DFT results

La5Ge3 (P63/mcm, No. 193) was studied in SCAN, where its spin moment of La equals 0.32 μB.

Within vdW-DF3-opt2, La5Si3 (I4/mcm) is found to have a spin moment of La of 0.00 μB.

Within r²SCAN, C15 LaRu2 is found to have a spin moment of La of 0.02 μB and a spin moment of Ru of 0.58 μB.